Simulation summary

1. tetragonal Sr4MgTe5 [I4/mmm]: GGA-PBEsol lowest optical phonon frequency at Γ (imaginary shown as negative) -91.06 cm⁻¹, mean clamped-ion dielectric constant 6.867, static refractive index n(0) averaged over directions 2.621
2. orthorhombic CoGaS [Pmn21]: PET-OMat-S (machine-learned potential) lowest optical phonon frequency at Γ (imaginary shown as negative) 87.28 cm⁻¹
3. hexagonal SrPdP [P63/mmc]: r²SCAN lowest optical phonon frequency at Γ (imaginary shown as negative) 74.04 cm⁻¹
4. Hf2WB2 [P4/mbm]: GGA-PBEsol lowest optical phonon frequency at Γ (imaginary shown as negative) 118.6 cm⁻¹, basal-plane resistivity due to electron-phonon scattering at room temperature 18.97 uOhm cm, phonon contribution to the c-axis resistivity at room temperature 8.605 uOhm cm, dimensionless electron–phonon coupling λel-ph 0.330, conduction-electron mean free path at room temperature 8.831 nm
5. Ti4Rh [R-3m]: MACE-MPA-0 (machine-learned potential) lowest optical phonon frequency at Γ (imaginary shown as negative) 128.7 cm⁻¹
6. trigonal Cs2KI3 [P-3m1]: r²SCAN lowest optical phonon frequency at Γ (imaginary shown as negative) 34.84 cm⁻¹
7. B2 NiAl [Pm-3m], +2% uniaxial strain along [110]: DFT-LDA lowest optical phonon frequency at Γ (imaginary shown as negative) 288.4 cm⁻¹
8. monoclinic ordered K0.5Na0.5MgSi2O5F [C2/m], -4.5% uniaxial strain along [100], other dimensions held: r²SCAN lowest optical phonon frequency at Γ (imaginary shown as negative) 87.91 cm⁻¹, mean clamped-ion dielectric constant 2.392, static refractive index n(0) averaged over directions 1.547
9. 2H-copper gallium oxide: GGA-PBEsol lowest optical phonon frequency at Γ (imaginary shown as negative) 52.26 cm⁻¹, lattice thermal conductivity at room temperature, averaged over x, y and z 27.99 W/m·K, lattice thermal conductivity perpendicular to the c axis at room temperature 20.69 W/m·K, κL along the c axis at room temperature 42.60 W/m·K, directionally averaged lattice thermal conductivity at room temperature without isotope scattering 28.57 W/m·K
10. rhombohedral CaAuAl4Ge2 [R-3m]: HSE lowest optical phonon frequency at Γ (imaginary shown as negative) 68.02 cm⁻¹
11. monoclinic SnPb3F4Br4 [Cm], -0.8% uniaxial strain along [010]: rVV10 lowest optical phonon frequency at Γ (imaginary shown as negative) 31.13 cm⁻¹
12. Ga4C3 [R-3m], +1.6% biaxial strain in the (0001) plane, other dimensions held: r²SCAN lowest optical phonon frequency at Γ (imaginary shown as negative) 95.71 cm⁻¹
13. HfTaNbC2 [Imm2], -1% biaxial strain in the (001) plane: r²SCAN lowest optical phonon frequency at Γ (imaginary shown as negative) 124.9 cm⁻¹
14. trigonal RbK2Cl3 [P-3m1]: GGA-PBEsol lowest optical phonon frequency at Γ (imaginary shown as negative) 62.74 cm⁻¹
15. TiHfTaGe6 [P2], at 4.5 GPa: GGA-PBEsol lowest optical phonon frequency at Γ (imaginary shown as negative) 84.49 cm⁻¹
16. PbCl4 [C2/c], at 3 GPa: LDA+SOC lowest optical phonon frequency at Γ (imaginary shown as negative) 39.22 cm⁻¹
17. monoclinic ordered CuAlSe0.5S0.5Te [C2]: GGA-PBEsol lowest optical phonon frequency at Γ (imaginary shown as negative) 57.02 cm⁻¹
18. CaHgCl2 [R-3m]: r²SCAN lowest optical phonon frequency at Γ (imaginary shown as negative) 17.01 cm⁻¹, mean clamped-ion dielectric constant 3.106, static refractive index n(0) averaged over directions 1.762, refractive index difference ne − no -0.129
19. rhombohedral Ga3Al2N2Sb3 [R3m]: SevenNet-l3i5 (machine-learned potential) lowest optical phonon frequency at Γ (imaginary shown as negative) 21.65 cm⁻¹
20. trigonal CaScLi2Ga2 [P-3m1], +1.5% biaxial strain in the (0001) plane: HSE lowest optical phonon frequency at Γ (imaginary shown as negative) 79.26 cm⁻¹
21. orthorhombic RbCaAuS2 [Cmme]: GGA-PBEsol lowest optical phonon frequency at Γ (imaginary shown as negative) -34.62 cm⁻¹, mean clamped-ion dielectric constant 4.447, static refractive index n(0) averaged over directions 2.109
22. tetragonal CrMoPt8 [P4/m]: r²SCAN lowest optical phonon frequency at Γ (imaginary shown as negative) 80.92 cm⁻¹
23. scheelite-type hafnium silicate, +2.4% biaxial strain in the (110) plane: r²SCAN lowest optical phonon frequency at Γ (imaginary shown as negative) 132.5 cm⁻¹, mean clamped-ion dielectric constant 4.034, static refractive index n(0) averaged over directions 2.009 [measured: unstrained HfSiO4 (phase not stated): electronic permittivity = 3.8]
24. tetragonal AlNiCu4 [P4/mmm]: SevenNet-l3i5 (machine-learned potential) lowest optical phonon frequency at Γ (imaginary shown as negative) 99.42 cm⁻¹